Relaxed structures from a DFT study of a free-standing (101) film of 6 cation layers cut from tetragonal (P42/nmc) Hf0.5Zr0.5O2; indexed on a 3.6 × 3.6 × 5.2 Å cell, Hf and Zr in alternate planes, bare, doped with 2 Ga for Hf and 1 O vacancy per 45 Å² cell

They can include metastable forms, forms that only their symmetry keeps from distorting, and reference structures, such as a clean host or a free molecule. Many lattices were held, and may come from another functional. Learned potentials proposed many of the starting structures, and made any amorphous part.

A film (2 Ga, 10 Hf, 47 O and 12 Zr atoms), relaxed in r2SCAN+rVV10:
71
Lattice="7.1594 0 0 3.5797 6.2971 0 0 0 30.8" pbc="T T F"
O 3.565 0.149 6.992
O 7.111 0.154 7.004
O 5.337 3.65 7.195
O 8.927 3.642 7.196
Hf 3.552 4.566 7.832
Hf 7.13 4.569 7.829
Zr 1.762 1.349 7.915
Zr 5.35 1.318 7.901
O 3.555 2.222 8.5
O 7.133 2.245 8.485
O 8.912 5.745 8.743
O 5.342 5.759 8.73
O 3.544 4.352 9.889
O 7.12 4.357 9.894
O 5.36 1.59 10.142
O 1.753 1.603 10.15
Hf 3.566 2.463 10.733
Hf 7.13 2.483 10.752
Zr 5.363 5.602 10.782
Zr 8.928 5.606 10.792
O 3.566 0.203 11.34
O 7.147 0.152 11.4
O 5.331 3.702 11.618
O 8.889 3.711 11.644
O 3.545 2.279 12.808
O 7.048 2.259 12.827
O 5.409 5.848 13.114
O 8.903 5.893 13.165
Hf 7.189 0.375 13.697
Zr 5.368 3.563 13.685
Zr 8.969 3.596 13.707
Hf 3.563 0.459 13.759
O 3.593 4.468 14.169
O 7.152 4.36 14.388
O 1.742 1.694 14.536
O 5.199 1.75 14.688
O 7.138 0.229 15.745
O 3.369 0.204 15.817
O 9.067 3.856 16.052
O 5.291 3.95 16.251
Zr 1.78 1.547 16.584
Zr 5.354 1.665 16.724
Hf 7.248 4.609 16.663
Hf 3.562 4.8 16.85
O 7.182 2.472 17.001
O 3.501 2.342 17.448
O 8.877 6.029 17.495
O 5.045 6.186 17.81
O 7.27 4.453 18.706
O 3.283 4.534 18.903
O 5.497 1.988 19.041
Zr 8.757 5.796 19.541
O 1.62 2.065 19.551
Hf 3.663 2.662 19.696
Zr 5.172 6.184 19.849
O 3.532 0.554 19.982
Hf 7.038 2.897 20.096
O 5.364 4.237 20.53
O 6.809 0.355 20.575
O 8.357 4.365 21.051
O 3.796 2.709 21.717
O 1.84 0.079 22.049
O 6.72 2.5 22.126
Ga 6.435 0.663 22.453
Zr 5.061 4.351 22.589
Ga 3.095 1.288 22.768
O 4.675 0.312 23.006
Zr 8.438 4.191 23.077
O 3.243 5.216 23.146
O 2.081 2.52 23.726
O 6.58 4.494 23.808

A film (2 Ga, 10 Hf, 47 O and 12 Zr atoms), relaxed in r2SCAN+rVV10:
71
Lattice="7.1594 0 0 3.5797 6.2971 0 0 0 30.9" pbc="T T F"
O 3.604 0.17 7.01
O 7.176 0.17 7.004
O 5.38 3.665 7.202
O 8.955 3.662 7.203
Hf 3.59 4.586 7.837
Hf 7.169 4.583 7.838
Zr 5.365 1.343 7.916
Zr 1.788 1.352 7.919
O 7.163 2.248 8.507
O 3.583 2.258 8.495
O 5.38 5.769 8.742
O 8.968 5.765 8.747
O 3.595 4.374 9.904
O 7.173 4.374 9.898
O 1.8 1.61 10.152
O 5.367 1.608 10.152
Hf 3.584 2.494 10.746
Hf 7.161 2.488 10.744
Zr 5.371 5.613 10.797
Zr 8.956 5.613 10.801
O 3.583 0.184 11.397
O 7.164 0.207 11.369
O 5.388 3.714 11.632
O 8.961 3.714 11.637
O 3.609 2.293 12.822
O 7.171 2.296 12.828
O 5.356 5.861 13.13
O 8.968 5.871 13.139
Hf 3.576 0.422 13.704
Hf 7.165 0.442 13.729
Zr 5.37 3.573 13.707
Zr 8.938 3.576 13.714
O 3.576 4.399 14.347
O 7.154 4.451 14.273
O 1.812 1.692 14.575
O 5.405 1.699 14.605
O 3.594 0.241 15.766
O 7.237 0.235 15.778
O 8.887 3.841 16.068
O 5.406 3.869 16.099
Zr 1.781 1.553 16.639
Zr 5.339 1.586 16.659
Hf 3.55 4.636 16.654
Hf 7.146 4.718 16.701
O 3.556 2.46 17.065
O 7.156 2.353 17.331
O 8.987 5.949 17.487
O 5.471 6.027 17.617
O 3.661 4.502 18.725
O 7.196 4.501 18.793
O 5.251 1.889 19.018
O 1.841 1.893 19.165
Zr 8.986 5.806 19.501
Hf 7.071 2.609 19.618
Zr 5.349 5.862 19.648
Hf 3.544 2.746 19.949
O 7.089 0.422 20.177
O 3.71 0.325 20.307
O 5.304 3.953 20.681
O 9.234 4.223 20.723
O 7.443 2.551 21.591
O 1.812 0.053 21.879
O 3.279 2.347 21.937
Ga 3.642 0.476 22.269
Ga 5.352 4.513 22.483
Zr 7.278 0.867 22.747
Zr 8.939 3.648 22.742
O 5.343 0.71 22.857
O 7.144 4.866 22.979
O 3.647 4.84 23.171
O 8.342 2.113 23.896

A film (2 Ga, 10 Hf, 47 O and 12 Zr atoms), relaxed in r2SCAN+rVV10:
71
Lattice="7.1594 0 0 3.5797 6.2971 0 0 0 31" pbc="T T F"
O 4.027 5.956 7.013
O 3.541 0.226 7.095
O 8.688 3.474 7.232
O 5.321 3.453 7.626
Zr 1.599 1.068 7.871
Hf 3.291 4.338 7.977
Hf 7.096 4.593 8.022
Zr 4.998 1.399 8.196
O 8.898 5.668 8.695
O 7.043 1.608 8.814
O 3.231 2.282 8.758
O 5.773 5.862 9.15
O 7.53 3.958 9.922
O 3.547 4.499 9.988
O 5.013 1.418 10.301
O 1.702 1.547 10.924
Hf 6.881 2.285 10.93
Zr 8.775 5.499 10.864
Hf 3.411 2.624 11.026
Zr 5.094 5.706 11.116
O 5.308 3.669 11.623
O 6.819 0.248 11.665
O 7.07 5.877 11.817
O 9.359 3.94 12.089
O 3.958 1.965 12.904
O 7.128 2.488 12.968
O 5.038 5.747 13.299
Zr 5.215 3.521 13.809
Hf 3.311 0.3 13.93
O 8.884 5.877 13.882
Hf 7.022 0.631 14.024
Zr 8.697 3.734 14.084
O 1.754 1.708 14.622
O 6.846 4.543 14.619
O 3.512 3.929 14.774
O 5.78 1.969 15.073
O 0.379 0.01 15.913
O 3.565 0.453 15.955
O 8.636 3.809 16.281
Zr 1.656 1.56 16.787
O 5.334 3.937 16.873
Hf 3.343 4.602 16.925
Hf 7.049 4.954 17.032
Zr 5.168 1.778 17.058
O 3.318 2.544 17.455
O 8.967 6.053 17.623
O 7.131 2.042 17.771
O 2.21 0.028 18.089
O 7.534 4.41 18.966
O 3.505 4.661 18.976
O 5.075 1.921 19.294
Zr 8.964 5.856 19.73
O 1.813 2.067 19.925
Hf 6.933 2.69 19.938
Zr 5.293 6.2 20.09
O 6.997 0.615 20.327
Hf 3.547 2.98 20.26
O 5.385 4.2 20.678
O 3.753 0.163 20.807
O 9.464 4.426 21.253
O 6.878 2.743 21.98
O 3.955 2.464 22.216
O 1.573 0.024 22.255
Ga 4.213 0.637 22.623
Zr 5.596 4.331 22.781
Ga 7.535 1.282 22.993
O 5.952 0.319 23.252
Zr 9.346 4.187 23.281
O 7.386 5.214 23.39
O 1.458 2.48 23.924
O 4.054 4.417 23.987

A film (2 Ga, 10 Hf, 47 O and 12 Zr atoms), relaxed in r2SCAN+rVV10:
71
Lattice="7.1594 0 0 3.5797 6.2971 0 0 0 30.5" pbc="T T F"
O 3.568 0.237 7.012
O 7.155 0.237 7.006
O 5.357 3.728 7.202
O 8.933 3.731 7.199
Hf 7.147 4.649 7.838
Hf 3.565 4.651 7.836
Zr 1.77 1.409 7.918
Zr 5.349 1.417 7.921
O 3.562 2.324 8.498
O 7.144 2.316 8.507
O 5.355 5.83 8.746
O 8.942 5.833 8.742
O 3.564 4.44 9.902
O 7.15 4.441 9.899
O 1.78 1.671 10.154
O 5.348 1.673 10.151
Hf 3.564 2.561 10.744
Hf 7.144 2.554 10.747
Zr 5.354 5.678 10.8
Zr 8.938 5.673 10.796
O 3.568 0.251 11.4
O 7.144 0.266 11.372
O 5.357 3.779 11.628
O 8.932 3.776 11.636
O 3.571 2.361 12.821
O 7.131 2.354 12.825
O 5.346 5.933 13.123
O 8.949 5.927 13.131
Hf 3.568 0.488 13.692
Hf 7.149 0.498 13.715
Zr 5.36 3.627 13.706
Zr 8.945 3.652 13.721
O 3.581 4.485 14.329
O 7.145 4.507 14.262
O 5.344 1.741 14.591
O 1.768 1.76 14.57
O 3.5 0.273 15.772
O 7.16 0.306 15.782
O 8.914 3.981 16.045
O 5.404 3.922 16.067
Zr 1.809 1.546 16.614
Zr 5.399 1.643 16.655
Hf 3.583 4.709 16.693
Hf 7.15 4.757 16.675
O 3.571 2.499 16.992
O 7.224 2.474 17.242
O 5.269 5.974 17.633
O 8.917 6.097 17.595
O 3.292 4.387 18.747
O 7.1 4.631 18.783
O 5.355 2.252 18.86
O 1.922 1.9 18.951
Ga 3.617 2.649 19.367
Zr 7.236 2.672 19.478
Ga 5.62 6.179 19.465
Zr 8.98 5.666 19.587
O 7.302 0.371 20.02
O 3.737 0.616 20.064
O 8.566 3.932 20.648
O 3.794 2.908 21.287
O 5.582 5.654 21.436
O 6.595 2.356 21.476
O 9.007 6.107 21.876
Hf 0.278 0.432 22.061
Hf 3.687 1.024 22.116
Zr 9.061 3.925 22.544
Zr 5.463 3.675 22.625
O 1.807 1.708 22.756
O 3.706 4.904 23.139
O 7.284 4.298 23.353
O 4.734 2.043 23.494

A film (2 Ga, 10 Hf, 47 O and 12 Zr atoms), relaxed in r2SCAN+rVV10:
71
Lattice="7.1594 0 0 3.5797 6.2971 0 0 0 30.5" pbc="T T F"
O 3.553 0.214 6.988
O 7.174 0.218 6.994
O 5.379 3.699 7.185
O 8.962 3.717 7.178
Hf 3.586 4.628 7.817
Hf 7.172 4.628 7.82
Zr 1.813 1.367 7.896
Zr 5.397 1.416 7.905
O 3.592 2.297 8.485
O 7.179 2.304 8.483
O 5.373 5.801 8.737
O 8.947 5.818 8.713
O 3.579 4.421 9.88
O 7.168 4.42 9.886
O 1.804 1.643 10.14
O 5.387 1.654 10.127
Hf 3.592 2.537 10.721
Hf 7.179 2.535 10.733
Zr 5.384 5.655 10.797
Zr 8.962 5.654 10.762
O 3.603 0.241 11.372
O 7.163 0.236 11.37
O 5.373 3.749 11.615
O 8.954 3.759 11.605
O 3.562 2.342 12.802
O 7.178 2.339 12.811
O 5.388 5.918 13.103
O 8.958 5.879 13.112
Hf 3.611 0.478 13.681
Hf 7.158 0.459 13.694
Zr 5.385 3.599 13.701
Zr 8.975 3.636 13.684
O 3.615 4.478 14.275
O 7.163 4.475 14.306
O 1.793 1.699 14.54
O 5.353 1.739 14.55
O 3.683 0.28 15.776
O 7.009 0.264 15.752
O 8.971 3.917 16.001
O 5.406 3.838 16.075
Zr 1.846 1.62 16.539
Hf 7.181 4.703 16.617
Zr 5.416 1.525 16.678
Hf 3.624 4.693 16.722
O 3.56 2.476 17.126
O 7.274 2.433 17.219
O 5.29 6.066 17.37
O 8.96 5.872 17.696
O 6.773 4.499 18.685
O 5.395 2.046 18.809
O 3.888 4.443 18.788
O 1.917 1.802 19.093
Ga 3.686 2.627 19.316
Zr 5.454 5.933 19.409
Zr 7.221 2.671 19.482
Ga 8.946 5.834 19.566
O 7.066 0.337 20.096
O 3.783 0.432 20.078
O 8.625 4.171 20.444
O 3.781 2.849 21.214
O 6.605 2.488 21.433
O 5.478 5.746 21.553
Hf 7.295 0.473 22.135
Hf 3.584 1.028 22.121
O 8.887 6.197 22.189
Zr 8.908 4.007 22.43
O 1.692 1.785 22.736
Zr 5.342 3.693 22.656
O 3.597 4.861 23.086
O 7.168 4.308 23.335
O 4.614 2.103 23.512

A film (2 Ga, 10 Hf, 47 O and 12 Zr atoms), relaxed in r2SCAN+rVV10:
71
Lattice="7.1594 0 0 3.5797 6.2971 0 0 0 30.6" pbc="T T F"
O 3.391 1.147 7.005
O 5.194 3.981 7.208
O 7.133 0.534 7.345
O 8.909 3.809 7.398
Zr 5.125 1.639 8.041
Zr 1.724 1.679 8.006
Hf 3.505 4.861 7.965
Hf 7.017 4.634 8.14
O 6.891 2.719 8.686
O 8.498 6.025 8.679
O 5.562 5.94 8.845
O 3.624 2.75 8.959
O 3.389 5.111 9.965
O 1.584 1.781 10.126
O 7.203 4.614 10.311
O 5.409 1.56 10.367
Hf 7.063 2.625 10.93
Zr 5.267 5.819 10.911
Zr 8.855 5.82 10.93
Hf 3.495 2.59 10.992
O 3.356 0.62 11.541
O 5.064 3.842 11.552
O 7.269 0.527 11.831
O 9.137 3.731 11.79
O 6.99 2.821 12.973
O 8.764 5.966 13.027
O 3.707 2.489 13.289
O 5.503 5.707 13.307
Hf 3.547 0.519 13.911
Hf 7.131 0.478 13.884
Zr 8.929 3.639 13.874
Zr 5.336 3.696 13.867
O 3.398 4.803 14.435
O 1.572 1.663 14.506
O 5.58 1.529 14.765
O 7.358 4.654 14.756
O 3.458 0.615 15.961
O 5.24 3.885 15.952
O 0.189 0.302 16.24
O 2.051 3.535 16.247
Zr 5.43 1.425 16.82
Hf 7.154 4.616 16.794
Zr 1.785 1.532 16.88
Hf 3.628 4.668 16.869
O 7.048 2.621 17.165
O 8.79 5.74 17.478
O 3.908 2.49 17.745
O 5.658 5.715 17.785
O 1.675 1.926 18.937
O 3.615 4.813 18.965
O 5.861 1.262 19.143
O 7.352 4.319 19.126
Ga 7.17 2.503 19.643
Ga 5.567 5.282 19.625
Zr 3.556 2.51 19.742
Zr 8.942 5.597 19.664
O 3.436 0.35 20.155
O 5.35 3.507 20.465
O 2.244 3.816 20.76
O 7.507 2.14 21.474
O 5.105 5.792 21.534
O 9.019 6.243 21.72
O 3.717 2.221 21.965
Hf 3.328 0.229 22.229
Zr 5.297 3.536 22.546
Zr 9.037 3.318 22.619
Hf 7.124 0.551 22.696
O 7.203 4.56 22.917
O 3.551 4.52 23.295
O 1.864 1.306 23.417
O 5.967 1.937 23.595

A film (2 Ga, 10 Hf, 47 O and 12 Zr atoms), relaxed in r2SCAN+rVV10:
71
Lattice="7.1594 0 0 3.5797 6.2971 0 0 0 30.4" pbc="T T F"
O 7.287 0.378 7.023
O 3.573 0.36 7.177
O 5.429 3.793 7.245
O 8.894 3.846 7.234
Hf 7.166 4.728 7.865
Hf 3.569 4.759 7.945
Zr 1.733 1.451 7.97
Zr 5.306 1.586 8.017
O 3.559 2.558 8.47
O 7.142 2.394 8.685
O 5.273 5.863 8.817
O 9.096 5.94 8.777
O 7.193 4.622 9.912
O 3.562 4.518 10.085
O 1.884 1.698 10.183
O 5.243 1.725 10.194
Hf 3.547 2.643 10.827
Hf 7.159 2.646 10.812
Zr 8.916 5.723 10.843
Zr 5.406 5.722 10.87
O 7.156 0.477 11.229
O 3.576 0.264 11.637
O 5.541 3.808 11.68
O 8.791 3.792 11.68
O 3.583 2.545 12.866
O 7.159 2.355 13.04
O 9.14 5.92 13.143
Ga 7.152 0.531 13.218
O 5.172 5.927 13.156
Hf 3.579 0.496 13.806
Zr 5.366 3.648 13.818
Zr 8.954 3.647 13.817
O 7.159 4.689 14.075
O 3.579 4.445 14.64
O 1.996 1.697 14.661
O 5.169 1.691 14.656
O 3.576 0.201 16.024
O 5.58 3.813 16.084
O 8.74 3.809 16.081
Ga 7.163 4.697 16.587
Zr 1.864 1.589 16.684
Zr 5.291 1.579 16.677
Hf 3.574 4.588 16.693
O 3.582 2.581 17.221
O 7.154 2.081 17.285
O 4.951 6.005 17.363
O 9.37 6.008 17.355
O 7.197 4.58 18.478
O 3.562 4.491 18.836
O 1.88 1.742 18.943
O 5.265 1.698 18.949
Hf 7.149 2.636 19.431
Zr 5.301 5.744 19.474
Zr 8.971 5.762 19.5
Hf 3.583 2.627 19.613
O 7.153 0.448 20.067
O 3.529 0.248 20.189
O 5.488 3.825 20.321
O 8.891 3.842 20.398
O 7.171 2.478 21.512
O 3.679 2.417 21.604
O 5.262 5.903 21.74
O 8.961 6.044 21.747
Hf 3.444 0.425 22.293
Hf 7.107 0.669 22.358
Zr 5.388 3.602 22.458
Zr 8.976 3.642 22.468
O 3.553 4.522 23.12
O 7.174 4.67 23.064
O 1.825 1.679 23.211
O 5.62 1.807 23.377

A film (2 Ga, 10 Hf, 47 O and 12 Zr atoms), relaxed in r2SCAN+rVV10:
71
Lattice="7.1594 0 0 3.5797 6.2971 0 0 0 30.3" pbc="T T F"
O 3.575 0.376 7.008
O 7.04 0.382 6.989
O 8.884 3.906 7.114
O 5.322 3.801 7.176
Hf 3.515 4.767 7.814
Hf 7.11 4.763 7.799
Zr 1.736 1.514 7.9
Zr 5.318 1.563 7.874
O 3.463 2.496 8.451
O 7.165 2.47 8.491
O 8.906 5.899 8.724
O 5.291 5.952 8.666
O 3.645 4.565 9.906
O 6.979 4.573 9.876
O 5.301 1.843 10.022
O 1.75 1.69 10.174
Hf 3.519 2.666 10.712
Hf 7.112 2.673 10.718
Zr 8.892 5.768 10.724
Zr 5.325 5.742 10.794
O 3.627 0.36 11.399
O 6.996 0.414 11.353
O 8.871 3.916 11.494
O 5.352 3.784 11.747
O 3.31 2.462 12.731
O 7.356 2.47 12.786
O 5.292 6.112 12.918
O 8.921 5.843 13.309
Hf 7.121 0.629 13.548
Zr 3.503 0.612 13.628
Ga 5.316 3.682 13.642
Zr 8.907 3.665 13.682
O 5.321 1.939 14.424
O 3.742 4.411 14.417
O 1.88 1.732 14.537
O 6.8 4.495 14.475
O 7.136 0.456 15.588
O 3.641 0.397 15.816
O 8.777 3.845 15.914
Ga 7.216 4.87 16.414
Zr 1.693 1.415 16.497
Zr 5.376 1.463 16.518
Hf 3.443 4.767 16.46
O 3.902 2.828 16.973
O 5.27 5.589 17.066
O 7.109 2.33 17.3
O 9.175 5.924 17.304
O 7.23 4.717 18.36
O 2.211 1.412 18.51
O 3.524 4.665 18.75
O 5.162 1.481 18.849
Hf 3.588 2.713 19.285
Zr 5.391 5.715 19.34
Hf 7.077 2.657 19.351
Zr 8.894 5.7 19.386
O 7.328 0.665 19.958
O 5.482 3.71 19.997
O 8.8 3.513 20.054
O 3.53 0.007 20.371
O 3.637 2.5 21.3
O 9.349 5.53 21.454
O 7.032 2.567 21.588
O 5.039 5.536 21.631
Hf 7.138 0.636 22.107
Hf 3.542 0.372 22.348
Zr 5.198 3.577 22.25
Zr 8.988 3.586 22.259
O 1.829 1.434 22.918
O 5.275 1.294 22.99
O 7.25 4.726 22.972
O 3.512 4.014 23.311

A film (2 Ga, 10 Hf, 47 O and 12 Zr atoms), relaxed in r2SCAN+rVV10:
71
Lattice="7.1594 0 0 3.5797 6.2971 0 0 0 30.2" pbc="T T F"
O 8.947 4.219 6.976
O 3.653 0.678 7.181
O 7.022 0.593 7.286
O 5.271 3.719 7.275
Zr 5.309 1.718 7.883
Hf 3.471 4.804 7.959
Hf 7.233 4.793 7.984
Zr 1.756 1.491 8.054
O 7.398 2.816 8.623
O 5.426 5.877 8.623
O 3.262 2.761 8.702
O 8.84 5.818 8.894
O 5.379 1.963 9.921
O 3.708 4.781 10.086
O 6.933 4.668 10.184
O 1.633 1.507 10.274
Hf 3.572 2.69 10.811
Hf 7.095 2.693 10.859
Zr 8.888 5.736 10.906
Zr 5.343 5.774 10.881
O 3.716 0.603 11.404
O 8.951 3.775 11.42
O 6.85 0.579 11.654
O 5.239 3.639 11.856
O 3.266 2.477 12.877
O 5.39 5.995 12.987
O 7.246 2.732 13.056
O 8.633 5.62 13.261
Zr 3.528 0.652 13.692
Hf 7.212 0.695 13.703
Zr 9.023 3.647 13.742
Ga 5.245 3.566 13.794
O 3.688 4.529 14.341
O 5.281 1.732 14.355
O 1.75 1.637 14.607
O 7.005 0.369 15.652
O 5.71 3.912 15.715
O 3.614 0.181 15.786
O 8.736 3.974 15.827
Hf 3.556 4.749 16.528
Zr 5.394 1.507 16.567
Ga 7.164 4.739 16.57
Zr 1.771 1.507 16.656
O 3.581 2.594 16.862
O 7.169 2.273 17.324
O 5.116 5.931 17.402
O 9.187 5.945 17.468
O 7.132 4.601 18.463
O 3.598 4.47 18.706
O 5.251 1.759 18.81
O 1.913 1.723 18.86
Hf 7.147 2.657 19.421
Hf 3.589 2.638 19.513
Zr 5.359 5.726 19.484
Zr 8.956 5.732 19.489
O 7.15 0.451 20.034
O 3.589 0.273 20.197
O 5.493 3.813 20.33
O 8.827 3.821 20.312
O 3.577 2.481 21.504
O 7.169 2.453 21.546
O 5.306 5.948 21.713
O 9.015 5.936 21.747
Hf 3.578 0.509 22.309
Hf 7.162 0.602 22.292
Zr 5.361 3.619 22.439
Zr 8.959 3.622 22.425
O 7.154 4.656 23.038
O 3.586 4.522 23.106
O 1.83 1.697 23.224
O 5.335 1.704 23.222

A film (2 Ga, 10 Hf, 47 O and 12 Zr atoms), relaxed in r2SCAN+rVV10:
71
Lattice="7.1594 0 0 3.5797 6.2971 0 0 0 30.7" pbc="T T F"
O 3.881 1.408 6.995
O 9.019 3.86 7.122
O 7.304 0.45 7.275
O 5.414 3.82 7.596
Zr 2.101 1.66 7.933
Zr 5.627 1.555 7.977
Hf 3.535 4.759 8.011
Hf 7.304 4.518 8.213
O 8.865 5.82 8.72
O 7.443 2.561 8.771
O 6.13 6.195 8.793
O 3.182 2.957 9.136
O 3.859 5.413 9.917
O 5.4 1.715 10.017
O 7.243 4.517 10.315
O 1.69 1.536 10.815
Zr 9.079 5.752 10.878
Hf 7.076 2.512 11.009
Zr 5.593 5.741 10.951
Hf 3.586 2.454 11.106
O 3.835 0.445 11.643
O 5.2 3.635 11.71
O 2.383 4.022 11.748
O 6.669 0.706 12.022
O 7.333 3.166 12.941
O 5.412 5.913 13.012
O 3.502 2.352 13.303
O 8.73 5.659 13.73
Zr 5.423 3.563 13.874
Hf 7.089 0.256 13.985
Hf 3.455 0.422 14.029
Zr 9.058 3.576 13.989
O 3.754 4.587 14.406
O 1.428 1.496 14.734
O 5.732 1.704 14.664
O 6.648 4.818 14.991
O 3.495 1.072 16.031
O 9.019 3.888 16.05
O 6.978 0.028 16.224
O 5.07 3.443 16.499
Ga 1.578 1.096 16.628
Ga 3.532 4.498 16.744
Zr 5.402 1.378 16.812
Zr 7.104 4.426 16.942
O 7.401 2.309 17.36
O 5.536 5.799 17.61
O 8.41 5.892 17.77
O 3.188 4.09 18.575
O 5.298 2 18.883
O 2.026 1.581 19.134
O 6.997 4.287 19.119
Hf 7.319 2.309 19.577
O 7.145 0.2 19.694
Zr 9.024 5.408 19.657
Zr 5.535 5.779 19.697
Hf 3.644 2.561 19.888
O 3.822 0.317 20.396
O 8.886 3.571 20.689
O 4.857 4.077 20.786
O 6.689 2.172 21.524
O 1.785 0.133 21.909
O 9.217 5.794 21.923
O 3.506 2.357 22.015
Hf 3.844 0.343 22.46
Zr 5.318 3.479 22.69
Zr 9.103 3.699 22.745
Hf 7.222 0.679 22.811
O 7.108 4.641 23.072
O 3.72 4.589 23.487
O 5.301 1.5 23.574
O 8.34 2.104 23.705
